First-principles data

compound	symmetry	system	method	remark	result
Dy2GaSn	P2_1/m, No. 11	-	Meep, on r2SCAN+rVV10	-	wire-grid extinction ratio at 193 nm 17.8 dB; wire-grid transmittance at 193 nm 32 %
Ti3GaC	Cmcm, No. 63	-	Meep, on r2SCAN	-	wire-grid extinction ratio at 193 nm 22.4 dB; wire-grid transmittance at 193 nm 33 %
Ti4GaSn	P-6m2, No. 187	gap: HSE06, wavelength: 193, period: 100, width: 30, height: 150	an index that was given by hand	with an index that was given by hand	wire-grid extinction ratio at 193 nm 9.2 dB; wire-grid transmittance at 193 nm 24 %; film's refractive index n at 193 nm 0.93; film's extinction coefficient k at 193 nm 1.78
Mn7Pd9	I4/mmm, No. 139	-	Meep, on r2SCAN	-	wire-grid extinction ratio at 193 nm 11.3 dB; wire-grid transmittance at 193 nm 25 %